Co$_{2}$Ir$_{3}$Ti$_{3}$ (P-62m, No. 189), -1.2% uniaxial strain parallel to [0001] | PBEsol | density of states within about 0.2 eV of the Fermi level: 0.962 states/eV per atom | energy relative to the unstrained cell: 1.647 meV/atom | uniaxial stress, positive in tension: -2.981 GPa
Mo$_{3}$V$_{5}$ (Pmm2, No. 25), using the Ti$_{5}$Mo$_{3}$ cell parameters | r²SCAN | mean distance to the nearest neighbour: 2.745 Å | mean distance from the V site to its first shell of neighbours: 2.951 Å
ordered Sn$_{0.5}$Si$_{2.5}$C (Amm2, No. 38) | GFN1-xTB (tight binding) (remark: doubtful: it relaxed to a cell whose proportions differ from the given one's by over 8%) | lowest optical phonon at the zone centre (negative if imaginary): 110.2 cm⁻¹
B4 MgSe, -3% (10-10) biaxial strain | PBEsol (remark: without LO-TO splitting) | highest zone-center phonon frequency: 294 cm⁻¹
B$_{2}$NP (I-42d, No. 122), under 6 GPa | LAK | theoretical band gap: 3.02 eV
BaNiSn3 (I4mm) | PET-OMAD-S (machine-learned potential) (remark: without LO-TO splitting) | highest zone-center phonon frequency: 203 cm⁻¹
Ba$_{4}$S$_{7}$SeSi$_{2}$ (P1, No. 1) | PBEsol | bulk modulus: 32 GPa
CdIn$_{2}$MgPt$_{2}$ (P-4m2, No. 115) | r²SCAN | theoretical band gap: 0.00 eV
AcAg$_{2}$BS$_{3}$Se (P1, No. 1) | vdW-DF2 | energy of mixing from AcAg2BS4 and AcAg2BSe4 in the I222 structure: 2.862 meV/atom
Cd$_{2}$PPbSb$_{3}$Sn (P1, No. 1) | HISS | energy of mixing from Cd2Sn2PSb3 and Cd2Pb2PSb3 in the C2 structure: 0.340 meV/atom
CdMg$_{2}$Se$_{4}$Te$_{2}$Zn$_{3}$ (P1, No. 1) | PET-OMAD-S (machine-learned potential) | shear modulus (Hill average): 18.13 GPa | Young's modulus (Hill average): 48.48 GPa | highest zone-centre vibration of the computed cell: 284.9 cm⁻¹ | energy of mixing from MgZn2Se2Te and MgCd2Se2Te in the Cm structure: 0.002 meV/atom | Poisson's ratio (Hill average): 0.337 | longitudinal speed of sound in a polycrystal: 3.899 km/s
K2ZnSe2 (Ibam) | r2SCAN0+SOC | volume: 29.3 Å³ per atom